Computed values

an O vacancy with added H and F near the interface of amorphous SiO2 on amorphous InGaZnO4 (model 2), 2.3 Å into the amorphous InGaZnO4 from interface 1 by HSE06 (remark: one site in one model; the defect moves or rebonds away from this site; an unsure charge correction; a lower structure may be missing; not checked against measurements) → passivation reaction energy, atom exchange with H2 and F2 molecules, negative for an exothermic reaction, with the Fermi level at mid-gap of amorphous InGaZnO4 -3.06 eV, passivation reaction energy (negative if exothermic) from HF (Fermi level at mid-gap of amorphous InGaZnO4) -0.16 eV